Computed values

interstitial O in amorphous In-Ga-Zn oxide (In:Ga:Zn = 1:3:2), at a site where it rests at charge 0 as a peroxide ion, with O bonded to Ga at 1.87 Å, Zn at 2.03 Å, and O bonded to Zn at 2.13 Å, In at 2.20 Å
functional: HSE06 hybrid DFT
remark: a learned potential made the glass; not checked against measurements, and a related check on crystals missed; a single hole may be bound too weakly; one site in one model; includes a lasting rearrangement of the glass
effective electron correlation energy (U): -0.83 eV

O interstitial in amorphous InGaZnO4, site with a peroxide configuration at q = 0, O–Ga = 1.94 Å and O–In = 2.21 Å on one O, O–In = 2.10 Å and O–Zn = 2.17 Å on the other
functional: r2SCAN meta-GGA
remark: a learned potential made the glass; not checked against measurements, and a related check on crystals missed; a single hole may be bound too weakly; one site in one model
effective electron correlation energy (U): 0.37 eV

N on O's site in amorphous In-Ga oxide (In:Ga = 1:5), at an O site originally bonded to Ga at 1.87 Å, Ga at 1.94 Å, In at 2.16 Å
functional: HSE06 (relaxed in HSE06)
remark: a learned potential made the glass; not checked against measurements, and a related check on crystals missed; one site in one model; includes a lasting rearrangement of the glass
effective electron correlation energy (U): -0.40 eV

an N vacancy near the interface of Si3N4 on Si(001), 0.1 Å into the Si from interface 1, at a site bonded to 3 Si
functional: HISS
remark: one site in one model; the same calculation in HSE06 missed its lab check
effective Hubbard correlation energy U of the defect at charge 0: 0.63 eV